Calculated properties

We ran r²SCAN+D3(BJ) on a 2D sheet of Al$_2$PCl (Pmn2$_1$, orthorhombic) (thickness of 2 layers) and found that its electron affinity is 5.35 eV.

We ran DFT (LDA) on NaCl-type AgCl(001) surface (t$_{film}$ = 16.3 Å) and found that its electron affinity is 4.91 eV. When AgCl (Fm-3m) is measured, the electron affinity is 3 eV.

We ran LDA+SOC on a 2D sheet of ordered In$_{0.5}$Ga$_{0.5}$Se (P6$_3$mc, hexagonal) (thickness 1 layer) (remark: doubtful) and found that its electron affinity is 4.82 eV.

We ran DFT (r2SCAN) on a 2D sheet of ordered WS$_{0.5}$Se$_{1.5}$ (Pmc2$_1$, orthorhombic) (thickness 1 layer) (remark: doubtful) and found that its electron affinity is 3.87 eV.

We ran DFT-PBE on the (110) surface of rock-salt PbSe (Fm-3m) (8.7 Å film) and found that its electron affinity is 3.60 eV. As measured, PbSe (Fm-3m) has an electron affinity of 4.2 eV.

We ran hybrid DFT (HSE06) on the (11-20) surface of B2NP (R3m) (8.7 Å film) and found that its electron affinity is 4.16 eV.

We ran DFT-PBEsol on wurtzite ZnO(10$\bar{1}$0) surface (t$_{film}$ = 8.5 Å) and found that its electron affinity is 4.91 eV. When it is measured, the electron affinity is 4.6 eV (single crystal, (10-10) face, sputtered and annealed, extrapolated to time zero after annealing, ARUPS).

We ran DFT-PBE on ordered CdSe$_{0.25}$Te$_{0.75}$(11$\bar{2}$0) surface (R3m, rhombohedral) (t$_{film}$ = 6.9 Å) and found that its electron affinity is 3.96 eV.

We ran DFT (r2SCAN) on a 2D sheet of InBi$_2$SbTe$_6$ (remark: doubtful) and found that its electron affinity is 4.77 eV.

When a 2D sheet of yellow TlI (thickness 1 layer) is calculated with DFT (LDA), the electron affinity is 2.84 eV. In the lab, TlI (Cmcm) shows an electron affinity of 3 eV (p-type).

We ran DFT (r2SCAN) on a 2D sheet of MoSTe (R3m, rhombohedral) (thickness 1 layer) (remark: doubtful) and found that its electron affinity is 4.96 eV.

We ran HSE06@PBE on SnSi$_2$(010) surface (Imm2, orthorhombic) (6.1 Å film with H-terminated surfaces) and found that its electron affinity is 3.43 eV.